Q: What does r2SCAN give for WCo7 [P-6m2] (for T = 300 K) (remark: metallic, and in good metals electrons carry most of the heat; the lattice part leaves out scattering by electrons, so may be too high)?
A: The electronic thermal conductivity by Wiedemann Franz at 300 K (PBEsol) is 27 W/(m K), the lattice thermal conductivity (a) is 8.5 W/(m K), the lattice thermal conductivity (b) is 8.5 W/(m K) and the lattice thermal conductivity (c) is 8.5 W/(m K).

Experimentally, TaSi2 (P6422) has a thermal conductivity of 0.38 W/(cm K) (hexagonal).
Q: What does r2SCAN give for C40 TaSi2 [P6422] (at 300 K) (remark: metallic, and in good metals electrons carry most of the heat; the lattice part leaves out scattering by electrons, so may be too high)?
A: The electronic thermal conductivity by Wiedemann Franz at 300 K is 25 W/(m K), the lattice thermal conductivity is 20 W/(m K), the isotopically pure lattice thermal conductivity is 20 W/(m K), the lattice thermal conductivity in 100 nm grains is 8.3 W/(m K), the lattice thermal diffusivity is 7.8 mm²/s, the isochoric heat capacity is 2.50 MJ/(m³ K) and the heat capacity weighted anharmonic linewidth percent of frequency is 0.54.

Task: estimate the r2SCAN result for WNi4 [I4/m] (for T = 300 K) (remark: metallic, and in good metals electrons carry most of the heat; the lattice part leaves out scattering by electrons, so may be too high).
Answer: electronic thermal conductivity by Wiedemann Franz at 300 K 28 W/(m K), lattice thermal conductivity 11 W/(m K), isotopically pure lattice thermal conductivity 12 W/(m K), lattice thermal conductivity in 100 nm grains 8.1 W/(m K), lattice thermal diffusivity 3.2 mm²/s, isochoric heat capacity 3.37 MJ/(m³ K) and heat capacity weighted anharmonic linewidth percent of frequency 0.66

Task: estimate the r2SCAN result for Zr3O [P6322] (for T = 300 K) (remark: metallic, and in good metals electrons carry most of the heat; the lattice part leaves out scattering by electrons, so may be too high).
Answer: electronic thermal conductivity by Wiedemann Franz at 300 K 6.6 W/(m K), lattice thermal conductivity (a) 9.6 W/(m K), lattice thermal conductivity (b) 9.6 W/(m K) and lattice thermal conductivity (c) 15 W/(m K)

Task: estimate the r2SCAN result for WGe2 [Pnma] (for T = 300 K) (remark: metallic, and in good metals electrons carry most of the heat; the lattice part leaves out scattering by electrons, so may be too high).
Answer: electronic thermal conductivity by Wiedemann Franz at 300 K 20 W/(m K), lattice thermal conductivity within one 100 nm grain (a) 8.4 W/(m K), lattice thermal conductivity within one 100 nm grain (b) 13 W/(m K) and lattice thermal conductivity within one 100 nm grain (c) 10 W/(m K)

Q: What does r2SCAN give for Ti6Ge5 [Ibam] (for T = 300 K) (remark: metallic, and in good metals electrons carry most of the heat; the lattice part leaves out scattering by electrons, so may be too high)?
A: The electronic thermal conductivity by Wiedemann Franz at 300 K is 4.2 W/(m K), the lattice thermal conductivity within one 100 nm grain (a) is 4.4 W/(m K), the lattice thermal conductivity within one 100 nm grain (b) is 3.4 W/(m K) and the lattice thermal conductivity within one 100 nm grain (c) is 4.7 W/(m K).

Task: estimate the r2SCAN result for ordered NiGe0.25Si0.75 [P21/m] (for T = 300 K) (remark: metallic, and in good metals electrons carry most of the heat; the lattice part leaves out scattering by electrons, so may be too high).
Answer: electronic thermal conductivity by Wiedemann Franz at 300 K (PBEsol) 74 W/(m K), lattice thermal conductivity 7.9 W/(m K), isotopically pure lattice thermal conductivity 8.0 W/(m K), lattice thermal conductivity in 100 nm grains 5.1 W/(m K), lattice thermal diffusivity 2.6 mm²/s, isochoric heat capacity 3.00 MJ/(m³ K) and heat capacity weighted anharmonic linewidth percent of frequency 1.2

Task: estimate the r2SCAN result for MnP-type PtGe [Pnma] (at 300 K) (remark: metallic, and in good metals electrons carry most of the heat; the lattice part leaves out scattering by electrons, so may be too high).
Answer: electronic thermal conductivity by Wiedemann Franz at 300 K 33 W/(m K), lattice thermal conductivity (a) 1.9 W/(m K), lattice thermal conductivity (b) 2.9 W/(m K) and lattice thermal conductivity (c) 2.4 W/(m K)

Q: What does r2SCAN give for Mn3Co20B6 [Fm-3m] (at 300 K) (remark: metallic, and in good metals electrons carry most of the heat; the lattice part leaves out scattering by electrons, so may be too high)?
A: The electronic thermal conductivity by Wiedemann Franz at 300 K (PBEsol) is 5.2 W/(m K), the lattice thermal conductivity is 8.1 W/(m K), the isotopically pure lattice thermal conductivity is 8.1 W/(m K), the lattice thermal conductivity in 100 nm grains is 5.4 W/(m K), the lattice thermal diffusivity is 2.2 mm²/s, the isochoric heat capacity is 3.60 MJ/(m³ K) and the heat capacity weighted anharmonic linewidth percent of frequency is 0.96.

Q: What does r2SCAN give for V3B2 [P4/mbm] (at 300 K) (remark: metallic, and in good metals electrons carry most of the heat; the lattice part leaves out scattering by electrons, so may be too high)?
A: The electronic thermal conductivity by Wiedemann Franz at 300 K is 75 W/(m K), the lattice thermal conductivity is 120 W/(m K), the isotopically pure lattice thermal conductivity is 120 W/(m K), the lattice thermal conductivity in 100 nm grains is 41 W/(m K), the lattice thermal diffusivity is 40 mm²/s, the isochoric heat capacity is 3.03 MJ/(m³ K) and the heat capacity weighted anharmonic linewidth percent of frequency is 0.21.

Q: What does r2SCAN give for NiAs-type IrSn (for T = 300 K) (remark: metallic, and in good metals electrons carry most of the heat; the lattice part leaves out scattering by electrons, so may be too high)?
A: The electronic thermal conductivity by Wiedemann Franz at 300 K is 75 W/(m K), the lattice thermal conductivity is 6.9 W/(m K), the isotopically pure lattice thermal conductivity is 7.0 W/(m K), the lattice thermal conductivity in 100 nm grains is 5.0 W/(m K), the lattice thermal diffusivity is 3.4 mm²/s, the isochoric heat capacity is 2.06 MJ/(m³ K) and the heat capacity weighted anharmonic linewidth percent of frequency is 1.5.

Task: estimate the r2SCAN result for Zr5Si4 [P41212] (at 300 K) (remark: metallic, and in good metals electrons carry most of the heat; the lattice part leaves out scattering by electrons, so may be too high).
Answer: electronic thermal conductivity by Wiedemann Franz at 300 K 8.9 W/(m K), lattice thermal conductivity 7.5 W/(m K), isotopically pure lattice thermal conductivity 7.6 W/(m K), lattice thermal conductivity in 100 nm grains 3.8 W/(m K), lattice thermal diffusivity 3.7 mm²/s, isochoric heat capacity 2.00 MJ/(m³ K) and heat capacity weighted anharmonic linewidth percent of frequency 0.72